{"compound": "hydroxyl-terminated MgO(111) with 13.1 bridging OH groups per square nanometer", "system": "C atom (in C5H7O2, which has no bond to the surface; bonded to O and 2 C; one of 2 alike) of reacted acetylacetone (enol) (split into C5H7O2 (with no bond to the surface) and H (on O)), surface concentration Γ = 1.09 nm⁻²", "method": "r²SCAN ΔSCF on r²SCAN+rVV10 geometries", "remark": "not checked against measurements; other products may be lower; less sure, as electrons probably drifted into a level that the hole pulls down", "core-level C 1s binding-energy shift (relative to C bonded to O and 2 C in gaseous Hacac, C-O 1.25 Å, C-C 1.43 to 1.50 Å) [eV]": -2.68, "final-state (screening) part of the C 1s shift (relative to C bonded to O and 2 C in gaseous Hacac, C-O 1.25 Å, C-C 1.43 to 1.50 Å) [eV]": -0.99}
{"compound": "SiO2 on 4H-SiC(1-100)", "system": "C atom (bonded to 1 H at 1.10 Å and 3 Si at 1.89 Å; bonded to the added H; 3.0 Å into the 4H-SiC from the interface) at interstitial H (charge +1; 2.1 Å into the 4H-SiC from the interface) in a stack", "method": "PBEsol ΔSCF on HSE06 geometries", "remark": "atoms' shifts narrowly missed their lab check; one small model of the interface", "core-level C 1s binding-energy shift (relative to the same atom without the defect) [eV]": 0.96, "initial-state part of the C 1s shift (relative to the same atom without the defect) [eV]": 0.95, "final-state (screening) part of the C 1s shift (relative to the same atom without the defect) [eV]": 0.01}
{"compound": "cubic diamond (C)", "system": "S–S complex (S_C–S_C), charge -2, atom: C with 2 C at 1.44 to 1.47 Å and 2 S at 1.67 to 1.94 Å, 1.5 Å from the defect", "method": "PBEsol ΔSCF on r²SCAN geometries", "remark": "such values missed their lab check; one k-point can split like atoms by about 0.3 eV", "core-level C 1s binding-energy shift (relative to the perfect crystal) [eV]": -4.32}
{"compound": "silanol-terminated SiO2 (α-cristobalite, (101) face) with 4.9 single ≡Si–OH sites per nm²", "system": "C atom (in a molecule with no bond to the surface; bonded to 3 H and C) of intact adsorbed (1,5-cyclooctadiene)(ethylcyclopentadienyl)iridium, surface concentration Γ = 0.61 nm⁻²", "method": "HSE06 ΔSCF on r²SCAN+rVV10 geometries", "remark": "not checked against measurements", "core-level C 1s binding-energy shift (relative to C bonded to 3 H and C in gaseous Ir(EtCp)(cod)) [eV]": 0.10}
{"compound": "hydroxylated (111)-oriented slab of bixbyite In2O3 with 3.4 bridged OH groups per nm²", "system": "C atom (in C2H6InO; bonded to 3 H and O) of the adsorbed product of the step O-InMe2* + H2O2 → O-InMe(OMe)* + H2O (earlier: InMe3 binds at O-H and loses Me as CH4), surface concentration Γ = 0.56 nm⁻²", "method": "r²SCAN ΔSCF on r²SCAN+rVV10 geometries", "remark": "not checked against measurements; the product may have lower forms", "core-level C 1s binding-energy shift (relative to C bonded to 3 H and In in gaseous InMe3) [eV]": 1.14, "initial-state part of the C 1s shift (relative to C bonded to 3 H and In in gaseous InMe3) [eV]": 1.31, "final-state (screening) part of the C 1s shift (relative to C bonded to 3 H and In in gaseous InMe3) [eV]": -0.17}
{"compound": "monoclinic HfO2(-111) hydroxylated to 2.3 bridged and 2.3 terminal OH groups/nm²", "system": "C atom (in C2H7HfNO; bonded to 3 H and N; one of 2 alike) of the adsorbed product of the step (O)2Hf(NMe2)2* + H2O → (O)2Hf(NMe2)(OH)* + HNMe2 (earlier: Hf(NMe2)4 binds at O-H and loses NMe2 as HNMe2, then the grafted group loses NMe2 as HNMe2 to another O-H), surface concentration Γ = 0.76 nm⁻²", "method": "HSE06 ΔSCF on r²SCAN+rVV10 geometries", "remark": "not checked against measurements; the product may have lower forms", "core-level C 1s binding-energy shift (relative to C bonded to 3 H and N in gaseous Hf(NMe2)4, a mean over 8 such atoms) [eV]": -0.39}
{"compound": "clean Cu2O(111)", "system": "C atom (in C13H17HfO; bonded to 3 H and O) of reacted Hf(MeCp)2Me(OMe) (split into C13H17HfO (on O) and CH3 (on Cu)), surface concentration Γ = 0.81 nm⁻²", "method": "HSE06 ΔSCF on r²SCAN+rVV10 geometries", "remark": "not checked against measurements; another termination may be more stable; the surface is metastable, as it has a lower form; includes a rearrangement of the slab; other products may be lower", "core-level C 1s binding-energy shift (relative to C bonded to 3 H and O in gaseous Hf(MeCp)2Me(OMe)) [eV]": -0.26}
{"compound": "adsorbate-free Co (0001) facet", "system": "C atom (bonded to 2 H, C and Ga; C-C 1.53 Å, C-Ga 2.05 Å; one of 2 alike) of intact adsorbed GaEt3, surface concentration Γ = 1.19 nm⁻²", "method": "RPBE ΔSCF on r²SCAN+rVV10 geometries", "remark": "not checked against measurements; at best metastable, as a reacted form is lower", "core-level C 1s binding-energy shift (relative to C bonded to 2 H, C and Ga in gaseous GaEt3, after adding the adsorbate-free surface's work function) [eV]": -1.45}
{"compound": "bare Ru(0001)", "system": "C atom (bonded to O and 2 C, and to Ru of the surface; C-O 1.30 Å, C-C 1.46 to 1.49 Å, C-surface Ru 2.48 Å) of intact adsorbed Ru(acac)3, coverage 0.63 per nm²", "method": "PBEsol ΔSCF on r²SCAN+rVV10 geometries", "remark": "not checked against measurements; partly dissociated, with a bond stretched by over 18%", "core-level C 1s binding-energy shift (relative to C bonded to 4 H in gaseous CH4, after adding the adsorbate-free surface's work function) [eV]": 0.39}
{"compound": "adsorbate-free Cu (111) facet", "system": "C atom (bonded to O and Ru, and to Cu of the surface; one of 2 alike) of intact adsorbed RuCpEt(CO)2, surface concentration Γ = 1.14 nm⁻²", "method": "RPBE ΔSCF on r²SCAN+rVV10 geometries", "remark": "not checked against measurements", "core-level C 1s binding-energy shift (relative to C bonded to O and Ru in gaseous RuCpEt(CO)2, after adding the adsorbate-free surface's work function) [eV]": -1.95}
{"compound": "NH2/NH-terminated β-Si3N4(0001) with 6.0 NH2 nm⁻² and 6.0 NH nm⁻²", "system": "C atom (in C4H12N2Sb; bonded to 3 H and N; one of 4 alike) of the adsorbed product of the step N-H* + Sb(NMe2)3 → N-Sb(NMe2)2* + HNMe2, surface concentration Γ = 0.67 nm⁻²", "method": "HSE06 ΔSCF on r²SCAN+rVV10 geometries", "remark": "not checked against measurements; the product may have lower forms; less sure, as electrons probably drifted into a level that the hole pulls down", "core-level C 1s binding-energy shift (relative to C bonded to 3 H and N in gaseous Sb(NMe2)3) [eV]": -1.20}
{"compound": "gaseous ethanol (EtOH)", "system": "C atom (bonded to 2 H, O and C), free molecule", "method": "CCSD(T) with a fixed core hole on r²SCAN+rVV10 geometries", "core-level C 1s binding-energy shift (relative to C bonded to 4 H in gaseous CH4) [eV]": 1.46}
{"compound": "gaseous difluorocarbene (CF2)", "system": "C atom (bonded to 2 F), free molecule", "method": "CCSD(T) with a fixed core hole on r²SCAN+rVV10 geometries", "remark": "less sure, as its T1 diagnostic is high", "core-level C 1s binding-energy shift (relative to C bonded to 4 H in gaseous CH4) [eV]": 7.69}
{"compound": "clean InP(110)", "system": "C atom (in C2H6Al; bonded to 3 H and Al; C-Al 1.95 Å) of the adsorbed product of the step AlMe3 → AlMe2* + Me*, surface concentration Γ = 0.68 nm⁻²", "method": "r²SCAN ΔSCF on r²SCAN+rVV10 geometries", "remark": "not checked against measurements; the product may have lower forms", "core-level C 1s binding-energy shift (relative to C bonded to 3 H and Al in gaseous AlMe3) [eV]": -1.18, "initial-state part of the C 1s shift (relative to C bonded to 3 H and Al in gaseous AlMe3) [eV]": 0.41, "final-state (screening) part of the C 1s shift (relative to C bonded to 3 H and Al in gaseous AlMe3) [eV]": -1.59}
{"compound": "clean TiN(100)", "system": "C atom (bonded to 3 H and C; one of 2 alike) of intact adsorbed acetylacetone (enol), surface concentration Γ = 0.86 nm⁻²", "method": "RPBE ΔSCF on r²SCAN+rVV10 geometries", "remark": "not checked against measurements; the hole is probably overscreened in this small cell", "core-level C 1s binding-energy shift (relative to C bonded to 3 H and C in gaseous Hacac, a mean over 2 such atoms, after adding the adsorbate-free surface's work function) [eV]": -3.04}
{"compound": "hydroxylated bixbyite Y2O3(111), with 3.1 bridging OH per nm²", "system": "C atom (in C5H7O2; bonded to O and 2 C; one of 2 alike) of reacted acetylacetone (enol) (split into C5H7O2 (on Y) and H (on O)), coverage 0.52 per nm²", "method": "r²SCAN ΔSCF on r²SCAN+rVV10 geometries", "remark": "not checked against measurements; other products may be lower; less sure, as electrons probably drifted into a level that the hole pulls down", "core-level C 1s binding-energy shift (relative to C bonded to O and 2 C in gaseous Hacac, C-O 1.25 Å, C-C 1.43 to 1.50 Å) [eV]": -1.69, "final-state (screening) part of the C 1s shift (relative to C bonded to O and 2 C in gaseous Hacac, C-O 1.25 Å, C-C 1.43 to 1.50 Å) [eV]": -1.39}
{"compound": "bare θ-TaN(0001), ending in Ta", "system": "C atom (in C2H6Si; bonded to 3 H and Si) of reacted SiMe3Cl (split into C2H6Si (on Ta), CH3 (on Ta) and Cl (on Ta)), surface concentration Γ = 1.12 nm⁻²", "method": "PBEsol ΔSCF on r²SCAN+rVV10 geometries", "remark": "not checked against measurements; the surface is metastable, as it has a lower form; other products may be lower", "core-level C 1s binding-energy shift (relative to C bonded to 3 H and Si in gaseous SiMe3Cl, after adding the adsorbate-free surface's work function) [eV]": -0.90}
{"compound": "Si(100)-2×1 surface saturated with H–Si–Si–NH2 dimers, all oriented the same way within a row", "system": "C atom (in CH2O2; bonded to H and 2 O, and to Si of the surface) of reacted HCOOH (inserted into a surface Si-Si bond), surface concentration Γ = 0.85 nm⁻²", "method": "PBEsol ΔSCF on r²SCAN+rVV10 geometries", "remark": "not checked against measurements; other products may be lower", "core-level C 1s binding-energy shift (relative to C bonded to H and 2 O in gaseous HCOOH) [eV]": -4.30}
{"compound": "hydroxylated α-Al2O3(0001), with 15.3 bridging OH per nm²", "system": "C atom (in C9H24N3Zr; bonded to 3 H and C; one of 3 alike) of the adsorbed product of the step O-H* + Zr(NEtMe)4 → O-Zr(NEtMe)3* + HNEtMe, coverage 0.73 per nm²", "method": "PBEsol ΔSCF on r²SCAN+rVV10 geometries", "remark": "not checked against measurements; the product may have lower forms", "core-level C 1s binding-energy shift (relative to C bonded to 3 H and C in gaseous Zr(NEtMe)4) [eV]": -1.33}
{"compound": "adsorbate-free Pt (111) facet", "system": "C atom (in C2H5; bonded to 3 H and C; one of 2 alike) of reacted GaEt3 (split into C2H5Ga (on Pt) and 2 × C2H5 (on Pt)), surface concentration Γ = 0.94 nm⁻²", "method": "r²SCAN ΔSCF on r²SCAN+rVV10 geometries", "remark": "not checked against measurements; other products may be lower", "core-level C 1s binding-energy shift (relative to C bonded to 3 H and C in gaseous GaEt3, after adding the adsorbate-free surface's work function) [eV]": -0.86, "initial-state part of the C 1s shift (relative to C bonded to 3 H and C in gaseous GaEt3, after adding the adsorbate-free surface's work function) [eV]": 1.36, "final-state (screening) part of the C 1s shift (relative to C bonded to 3 H and C in gaseous GaEt3, after adding the adsorbate-free surface's work function) [eV]": -2.22}
{"compound": "bare (010) surface of NiSi (space group Pnma, b < a and b < c)", "system": "C atom (bonded to H, 2 C and Co, and to Si of the surface) of intact adsorbed CoCp(CO)2, surface concentration Γ = 0.89 nm⁻²", "method": "RPBE ΔSCF on r²SCAN+rVV10 geometries", "remark": "not checked against measurements; the thin slab distorts; the surface is metastable, as it has a lower form; partly dissociated, with a bond stretched by over 18%", "core-level C 1s binding-energy shift (relative to C bonded to H, 2 C and Co in gaseous CoCp(CO)2, after adding the adsorbate-free surface's work function) [eV]": -2.29}
{"compound": "hydroxylated (001) surface of anatase TiO2 with 4.7 terminal OH groups per nm²", "system": "C atom (in C12H21O2Ti; bonded to 3 H and O; one of 2 alike) of the adsorbed product of the step O-H* + Ti(C5Me5)(OMe)3 → O-Ti(C5Me5)(OMe)2* + MeOH, surface concentration Γ = 0.78 nm⁻²", "method": "HSE06 ΔSCF on r²SCAN+rVV10 geometries", "remark": "not checked against measurements; the real surface's full reconstruction is left out; the product may have lower forms", "core-level C 1s binding-energy shift (relative to C bonded to 3 H and O in gaseous Ti(C5Me5)(OMe)3) [eV]": 0.02}
{"compound": "bare W(110)", "system": "C atom (in CO; bonded to O, and to 4 W of the surface) of the adsorbed product of the step CCTBA → CO* + C11H10Co2O5* (CCTBA dissociates at its Co-C bond), coverage 0.88 per nm²", "method": "r²SCAN ΔSCF on r²SCAN+rVV10 geometries", "remark": "not checked against measurements; the product may have lower forms", "core-level C 1s binding-energy shift (relative to C bonded to O and Co in gaseous CCTBA, a mean over 6 such atoms, after adding the adsorbate-free surface's work function) [eV]": -3.61, "initial-state part of the C 1s shift (relative to C bonded to O and Co in gaseous CCTBA, a mean over 6 such atoms, after adding the adsorbate-free surface's work function) [eV]": -0.41, "final-state (screening) part of the C 1s shift (relative to C bonded to O and Co in gaseous CCTBA, a mean over 6 such atoms, after adding the adsorbate-free surface's work function) [eV]": -3.20}
{"compound": "pristine (-111) facet of m-ZrO2", "system": "C atom (bonded to 3 F and C; one of 2 alike) of intact adsorbed hexafluoroacetylacetone (enol), surface concentration Γ = 0.75 nm⁻²", "method": "PBEsol ΔSCF on r²SCAN+rVV10 geometries", "remark": "not checked against measurements; at best metastable, as a reacted form is lower", "core-level C 1s binding-energy shift (relative to C bonded to 3 F and C in gaseous Hhfac, a mean over 2 such atoms) [eV]": -1.63}
{"compound": "adsorbate-free Al (111) facet", "system": "C atom (in C5H5; bonded to H and 2 C, and to Al of the surface) of the adsorbed product of the step CoCp2 → Co(C5H5)* + C5H5*, surface concentration Γ = 0.91 nm⁻²", "method": "PBEsol ΔSCF on r²SCAN+rVV10 geometries", "remark": "not checked against measurements; the product may have lower forms", "core-level C 1s binding-energy shift (relative to C bonded to 4 H in gaseous CH4, after adding the adsorbate-free surface's work function) [eV]": -2.41}
{"compound": "adsorbate-free Mo (110) facet", "system": "C atom (bonded to 3 C, and to Mo of the surface) of intact adsorbed Pt(MeCp)Me3, surface concentration Γ = 0.89 nm⁻²", "method": "r²SCAN ΔSCF on r²SCAN+rVV10 geometries", "remark": "not checked against measurements; partly dissociated, with a bond stretched by over 18%", "core-level C 1s binding-energy shift (relative to C bonded to 3 C and Pt in gaseous Pt(MeCp)Me3, after adding the adsorbate-free surface's work function) [eV]": -1.21, "initial-state part of the C 1s shift (relative to C bonded to 3 C and Pt in gaseous Pt(MeCp)Me3, after adding the adsorbate-free surface's work function) [eV]": 1.26, "final-state (screening) part of the C 1s shift (relative to C bonded to 3 C and Pt in gaseous Pt(MeCp)Me3, after adding the adsorbate-free surface's work function) [eV]": -2.47}
{"compound": "clean AlN(10-10)", "system": "C atom (in C9H24HfN3; bonded to 3 H and N; C-N 1.47 Å) of reacted Hf(NEtMe)4 (split into C9H24HfN3 (on Al and N) and C3H8N (on Al)), surface concentration Γ = 0.59 nm⁻²", "method": "r²SCAN ΔSCF on r²SCAN+rVV10 geometries", "remark": "not checked against measurements; other products may be lower", "core-level C 1s binding-energy shift (relative to C bonded to 3 H and N in gaseous Hf(NEtMe)4, a mean over 4 such atoms) [eV]": -0.54, "initial-state part of the C 1s shift (relative to C bonded to 3 H and N in gaseous Hf(NEtMe)4, a mean over 4 such atoms) [eV]": 0.46, "final-state (screening) part of the C 1s shift (relative to C bonded to 3 H and N in gaseous Hf(NEtMe)4, a mean over 4 such atoms) [eV]": -1.00}
{"compound": "(010) β-Ga2O3 hydroxylated to 5.8 bridging and 5.8 terminal OH/nm²", "system": "C atom (in C6H6N; bonded to H and 2 C; one of 5 alike) of the adsorbed product of the step OH* + aniline → NHPh* + H2O, surface concentration Γ = 0.73 nm⁻²", "method": "HSE06 ΔSCF on r²SCAN+rVV10 geometries", "remark": "not checked against measurements; the product may have lower forms", "core-level C 1s binding-energy shift (relative to C bonded to H and 2 C in gaseous aniline, C-C 1.39 to 1.40 Å) [eV]": -1.14}
{"compound": "adsorbate-free Rh (111) facet", "system": "C atom (in C5H5Ru; bonded to H, 2 C and Ru; one of 5 alike) of reacted RuCp2 (split into C5H5Ru (on Rh) and C5H5 (on Rh)), surface concentration Γ = 1.01 nm⁻²", "method": "PBEsol ΔSCF on r²SCAN+rVV10 geometries", "remark": "not checked against measurements; other products may be lower", "core-level C 1s binding-energy shift (relative to C bonded to H, 2 C and Ru in gaseous RuCp2, after adding the adsorbate-free surface's work function) [eV]": -0.37}
{"compound": "4H-SiC", "system": "O–C complex (O_i–C_i), 4H polytype, charge -2, on the C site with 4 Si at 1.88 to 1.90 Å, atom: C with 1 O at 1.44 Å, 1 C at 1.47 Å and 2 Si at 1.74 to 1.88 Å, part of the defect", "method": "PBEsol ΔSCF on r²SCAN geometries", "remark": "such values missed their lab check", "core-level C 1s binding-energy shift (relative to the mean over C's sites in the perfect crystal) [eV]": 0.01}
{"compound": "hydroxylated (0001) surface of hexagonal La2O3 with 10.0 OH groups per nm²", "system": "C atom (in C6H6N; bonded to N and 2 C) of the adsorbed product of the step OH* + aniline → NHPh* + H2O, surface concentration Γ = 0.83 nm⁻²", "method": "HSE06 ΔSCF on r²SCAN+rVV10 geometries", "remark": "not checked against measurements; one of several forms of this termination; the surface is metastable, as it has a lower form; the product may have lower forms; a little less sure, as it converged slowly", "core-level C 1s binding-energy shift (relative to C bonded to N and 2 C in gaseous aniline) [eV]": -1.95}
{"compound": "adsorbate-free Re (0001) facet", "system": "C atom (in C2H6N; bonded to 3 H and N; one of 2 alike) of the adsorbed product of the step SiMe3(NMe2) → SiMe3* + NMe2*, surface concentration Γ = 0.95 nm⁻²", "method": "RPBE ΔSCF on r²SCAN+rVV10 geometries", "remark": "not checked against measurements; the product may have lower forms", "core-level C 1s binding-energy shift (relative to C bonded to 3 H and N in gaseous SiMe3(NMe2), after adding the adsorbate-free surface's work function) [eV]": -1.02}